Computed values

At the DFT (r2SCAN) level, CuPd4La2Ge3 (space group P-4m2) shows an optical dielectric constant (real part, 633 nm) of -1.5 and an imaginary permittivity ε″ at 633 nm of 12. According to DFT (r2SCAN), Pt2Mo (space group Cmcm) has an optical dielectric constant (real part, 633 nm) of 19 and an imaginary permittivity ε″ at 633 nm of 45. According to DFT (r2SCAN), Sn4RhSr (space group Cmcm) has an optical dielectric constant (real part, 633 nm) of -9.9 and an imaginary permittivity ε″ at 633 nm of 21. According to DFT (r2SCAN), In6IrSr (space group Pmma) has an optical dielectric constant (real part, 633 nm) of -8.5 and an imaginary permittivity ε″ at 633 nm of 27. According to DFT (r2SCAN), Sc3ZrS4 (space group P2/c) has an optical dielectric constant (real part, 633 nm) of -9.7 and an imaginary permittivity ε″ at 633 nm of 4.4. At the r2SCAN+rVV10 level, UCdBi2 (space group P4/mmm) shows an optical dielectric constant (real part, 633 nm) of -5.4 and an imaginary permittivity ε″ at 633 nm of 17. According to DFT (r2SCAN), GaMg14Y (space group P-6m2) has an optical dielectric constant (real part, 633 nm) of -26 and an imaginary permittivity ε″ at 633 nm of 15. At the DFT (r2SCAN) level, Pt2PdB (space group Imma) shows an optical dielectric constant (real part, 633 nm) of -4.1 and an imaginary permittivity ε″ at 633 nm of 20. According to DFT (r2SCAN), Pt2SrBa (space group P-6m2) has an optical dielectric constant (real part, 633 nm) of 2.3 and an imaginary permittivity ε″ at 633 nm of 5.9. At the DFT (r2SCAN) level, Ti4MnIr3 (space group I4/mmm) shows an optical dielectric constant (real part, 633 nm) of 17 and an imaginary permittivity ε″ at 633 nm of 31. At the DFT (r2SCAN) level, IrCoFeV (space group Pmmm) shows an optical dielectric constant (real part, 633 nm) of 11 and an imaginary permittivity ε″ at 633 nm of 51. At the DFT (r2SCAN) level, Zn4Ti3 (space group R-3) shows an optical dielectric constant (real part, 633 nm) of 0.35 and an imaginary permittivity ε″ at 633 nm of 22. According to DFT (r2SCAN), Y6C2PS3 (space group C2/m) has an optical dielectric constant (real part, 633 nm) of 8.6 and an imaginary permittivity ε″ at 633 nm of 5.2. According to DFT (r2SCAN), Y3Sc2Ag3 (space group Immm) has an optical dielectric constant (real part, 633 nm) of -4.6 and an imaginary permittivity ε″ at 633 nm of 12. At the DFT (r2SCAN) level, Zn5Au2 (space group C2/c) shows an optical dielectric constant (real part, 633 nm) of -19 and an imaginary permittivity ε″ at 633 nm of 14. According to DFT (r2SCAN), Rh6Zr5Hf (space group C2/m) has an optical dielectric constant (real part, 633 nm) of 1.8 and an imaginary permittivity ε″ at 633 nm of 23. At the DFT (r2SCAN) level, Hf8C3N3S2 (space group P-3m1) shows an optical dielectric constant (real part, 633 nm) of -6.7 and an imaginary permittivity ε″ at 633 nm of 18. At the DFT (r2SCAN) level, Ir2Zn2Ga (space group P4/mbm) shows an optical dielectric constant (real part, 633 nm) of 8.2 and an imaginary permittivity ε″ at 633 nm of 13. According to DFT (r2SCAN), BaMg2Zn4Al (space group R-3m) has an optical dielectric constant (real part, 633 nm) of -9.7 and an imaginary permittivity ε″ at 633 nm of 24. At the DFT (r2SCAN) level, IrRhY (space group Imma) shows an optical dielectric constant (real part, 633 nm) of -13 and an imaginary permittivity ε″ at 633 nm of 34. According to r2SCAN+rVV10, Cu2GeTe3 (space group Imm2) has an optical dielectric constant (real part, 633 nm) of 8.6 and an imaginary permittivity ε″ at 633 nm of 6.3. According to DFT (r2SCAN), PtSbS (space group P213) has an optical dielectric constant (real part, 633 nm) of 7.1 and an imaginary permittivity ε″ at 633 nm of 8.4. According to DFT (r2SCAN), Mo2V5Ta (space group I4/mmm) has an optical dielectric constant (real part, 633 nm) of -0.61 and an imaginary permittivity ε″ at 633 nm of 25. According to DFT (r2SCAN), Ni4V5P4 (space group I4/m) has an optical dielectric constant (real part, 633 nm) of 0.82 and an imaginary permittivity ε″ at 633 nm of 22.